compound; symmetry; method; result
RhGeS3; C2/m; r²SCAN+rVV10; centroid of the occupied S 3p PDOS (E_VBM = 0) -4.06 eV
rhombohedral CsNa2SbBr6; R3; r²SCAN+rVV10; centroid of the occupied Br 4p PDOS (E_VBM = 0) -1.56 eV
monoclinic Ga2TeSeS; Cc; r²SCAN+rVV10; "centroid of the occupied Te 5p PDOS (E_VBM = 0) -2.42 eV; number of 4p electrons per selenium atom in filled states 4.5; centroid of the occupied Se 4p PDOS (E_VBM = 0) -2.07 eV; number of 3p electrons per sulfur atom in filled states 4.5; centroid of the occupied S 3p PDOS (E_VBM = 0) -3.49 eV"
monoclinic SrAg2SiSe2S2; C2; r2SCAN meta-GGA; centroid of the occupied S 3p PDOS (E_VBM = 0) -4.13 eV
orthorhombic Cs2ZnTiS4; Fddd; r²SCAN+rVV10; centroid of the occupied S 3p PDOS (E_VBM = 0) -1.45 eV
monoclinic K2Li2CeS4; C2/m; r2SCAN meta-GGA; centroid of the occupied S 3p PDOS (E_VBM = 0) -1.13 eV
Ge2SeS; Pmc21; r²SCAN+rVV10; centroid of the occupied S 3p PDOS (E_VBM = 0) -3.47 eV
In3CrCl6; R-3c; r²SCAN+U+rVV10; centroid of the occupied Cl 3p PDOS (E_VBM = 0) -3.07 eV